| Crystal | Case | Functional | Net spin on the atom (in its Voronoi cell) [electrons] |
|---|---|---|---|
| diamond cubic Si | indium–oxygen defect pair (In_{Si}–Oᵢ), charge 0, spin 1/2, about Cs symmetry, nucleus: Si with 3 Si at 2.32 to 2.35 Å and 1 In at 2.53 Å, 3.79 Å from the atom with the most spin | DD-PBE0 on HSE06 geometries | 0.118 |